Simulation summary

Calculations on rhombohedral S1 Se1 Zr1 [R-3m] (keeping the PtSSe lattice) with r2SCAN+D3(BJ) yield a mean nearest-neighbour distance of 2.543 Å and a mean bond length between the Zr site and its 6 nearest neighbours of 2.564 Å. Calculations on rhombohedral I1 La1 Na2 O6 [R-3] (+2% biaxial strain parallel to (11-20), zero out-of-plane strain) with r2SCAN yield a mean nearest-neighbour distance of 2.049 Å, a shortest center-to-vertex distance in the La coordination polyhedron of 2.396 Å and a maximum first-shell La–neighbour separation r_max of 2.429 Å. With r2SCAN, we obtain for hexagonal Pt2 Sc1 Zn3 [P6/mmm] (+1% biaxial strain parallel to (0001), zero out-of-plane strain) a mean nearest-neighbour distance of 2.654 Å, a shortest center-to-vertex distance in the Sc coordination polyhedron of 2.975 Å and a maximum first-shell Sc–neighbour separation r_max of 2.975 Å. Calculations on rhombohedral Ba3 Lu4 O9 [R3] (+2.4% biaxial strain parallel to (10-10), zero out-of-plane strain) with r2SCAN yield a mean nearest-neighbour distance of 2.304 Å, a shortest center-to-vertex distance in the O coordination polyhedron of 2.173 Å and a maximum first-shell O–neighbour separation r_max of 2.414 Å. With PBEsol, we obtain for rock-salt SnSe [Fm-3m] (-4.5% uniaxial strain along [111], other dimensions held) a mean nearest-neighbour distance of 2.926 Å, a shortest center-to-vertex distance in the Se coordination polyhedron of 2.926 Å and a maximum first-shell Se–neighbour separation r_max of 2.926 Å. With PBEsol, we obtain for hexagonal Mo3 N5 Nb2 [P-6m2] (keeping the W2Mo3N5 lattice) a mean nearest-neighbour distance of 2.165 Å and a mean bond length between the Nb site and its 6 nearest neighbours of 2.188 Å. Calculations on tetragonal Ga3 N8 Sc5 [P4mm] (keeping the Sc5Al3N8 lattice) with HSE06 yield a mean nearest-neighbour distance of 2.093 Å and a mean bond length between the Ga site and its 6 nearest neighbours of 2.153 Å. Calculations on Ga3AlN3Sb [Cm] (on the lattice of In3AlN3Sb) with r2SCAN yield a mean nearest-neighbour distance of 2.067 Å and a mean bond length between the Ga site and its 3 nearest neighbours of 2.183 Å. With r2SCAN, we obtain for orthorhombic Si1 Zn2 [Immm] (remark: doubtful: two programs disagree under PBEsol) a mean nearest-neighbour distance of 2.565 Å, a unit cell dimension a of 2.565 Å, a length of lattice vector b of 3.804 Å, a cell length c of 9.200 Å and a mean bond length between the Zn site and its 12 nearest neighbours of 2.776 Å. With r2SCAN, we obtain for tetragonal Co2 Cs1 P2 [I4/mmm] (+1.6% [001] uniaxial strain, lateral dimensions fixed) a mean nearest-neighbour distance of 2.472 Å, a shortest center-to-vertex distance in the P coordination polyhedron of 2.185 Å and a maximum first-shell P–neighbour separation r_max of 2.185 Å. Calculations on rhombohedral Ca1 Co1 F6 [R-3m] (keeping the BaCoF6 lattice) with r2SCAN yield a mean nearest-neighbour distance of 1.983 Å and a mean bond length between the Ca site and its 12 nearest neighbours of 2.810 Å. With r2SCAN, we obtain for rhombohedral Cu1 Ru2 [R32] (keeping the Ru2Pt lattice) a mean nearest-neighbour distance of 2.679 Å and a mean bond length between the Cu site and its 12 nearest neighbours of 2.708 Å. With r2SCAN, we obtain for monoclinic Br6 Cs1 Li4 Rb1 [C2/m] (keeping the CsRbLi4Cl6 lattice) a mean nearest-neighbour distance of 2.586 Å and a first-shell ⟨d⟩ at the Br site of 2.524 Å. Calculations on orthorhombic Ra3 Se4 Sr1 [Cmmm] (keeping the Ra3SrS4 lattice) with r2SCAN yield a mean nearest-neighbour distance of 3.193 Å and a mean bond length between the Se site and its 6 nearest neighbours of 3.245 Å. With HSE06, we obtain for monoclinic C4 Ca1 N4 S4 Sn1 [C2] (keeping the CaPbC4N4S4 lattice) a mean nearest-neighbour distance of 1.494 Å. With r2SCAN, we obtain for orthorhombic Ge1 Pd2 Si1 [Pmc2_1] (keeping the Ni2GeSi lattice) a mean nearest-neighbour distance of 2.344 Å and a mean bond length between the Pd site and its 10 nearest neighbours of 2.519 Å. Calculations on monoclinic Cd2 Hg2 Se5 Zn1 [Cm] (keeping the Cd2Hg2ZnS5 lattice) with r2SCAN yield a mean nearest-neighbour distance of 2.469 Å and a mean bond length between the Se site and its 4 nearest neighbours of 2.513 Å. With PBEsol, we obtain for hexagonal Al1 H1 K1 P1 [P6_3mc] (keeping the RbAlPH lattice) a mean nearest-neighbour distance of 2.114 Å and a mean bond length between the K site and its 3 nearest neighbours of 2.664 Å. With rVV10, we obtain for TiZr2S2Se4 [C2/m] (+2.25% biaxial strain in the (010) plane, other dimensions held) a mean nearest-neighbour distance of 2.602 Å, a shortest center-to-vertex distance in the Zr coordination polyhedron of 2.575 Å and a maximum first-shell Zr–neighbour separation r_max of 2.728 Å. With PBEsol, we obtain for orthorhombic Ga1 La2 Ni1 [Amm2] (keeping the La2PtGa lattice) a mean nearest-neighbour distance of 2.802 Å and a mean bond length between the Ni site and its 2 nearest neighbours of 2.533 Å. Calculations on tetragonal O1 Sb1 Se1 [I4/mmm] (keeping the BiSeO lattice) with r2SCAN yield a mean nearest-neighbour distance of 2.340 Å and a mean bond length between the Sb site and its 4 nearest neighbours of 2.328 Å. Calculations on rhombohedral Al6 As3 Ga1 P4 [R3m] (+2% biaxial strain parallel to (11-20), zero out-of-plane strain) with PBEsol yield a mean nearest-neighbour distance of 2.419 Å, a shortest center-to-vertex distance in the Al coordination polyhedron of 2.403 Å and a maximum first-shell Al–neighbour separation r_max of 2.497 Å. Calculations on hexagonal close-packed aluminium (+1.6% [0001] uniaxial strain, lateral dimensions fixed) with r2SCAN yield a mean nearest-neighbour distance of 2.825 Å, a shortest center-to-vertex distance in the Al coordination polyhedron of 2.825 Å and a maximum first-shell Al–neighbour separation r_max of 2.866 Å. With r2SCAN, we obtain for monoclinic Co1 Mn1 P4 [P2/m] (keeping the MnRuP4 lattice) a mean nearest-neighbour distance of 2.295 Å and a mean bond length between the Co site and its 6 nearest neighbours of 2.326 Å.